Simulation summary

orthorhombic V14CrIr [Cmmm]; r²SCAN; calculated band gap with SOC: 0.00 eV
K4CaPu3O12 [Im-3m]; r²SCAN+U; calculated band gap with SOC: 0.87 eV
ZrTaRu2 [Fm-3m]; r²SCAN; calculated band gap with SOC: 0.00 eV
orthorhombic CaIrGa4 [Cmcm]; r²SCAN; calculated band gap with SOC: 0.00 eV
monoclinic BaPt2SbAs [P2_1/m]; HSE06; calculated band gap with SOC: 0.00 eV
orthorhombic La2PdSn4 [Amm2]; r²SCAN; calculated band gap with SOC: 0.00 eV
orthorhombic BaPtSb2 [Cmcm]; r²SCAN+rVV10; calculated band gap with SOC: 0.00 eV
monoclinic Sc6Te3Se2S [C2/m]; HSE06; calculated band gap with SOC: 0.00 eV
CaAuScSe3 [P21/m]; r²SCAN; calculated band gap with SOC: 0.00 eV
tetragonal Ti5WCo4 [P4/mmm]; r²SCAN; calculated band gap with SOC: 0.00 eV
trigonal Ba6PtAu [P-31c]; r²SCAN; calculated band gap with SOC: 0.00 eV
Ti4CrAu3 [P4/mmm]; r²SCAN; calculated band gap with SOC: 0.00 eV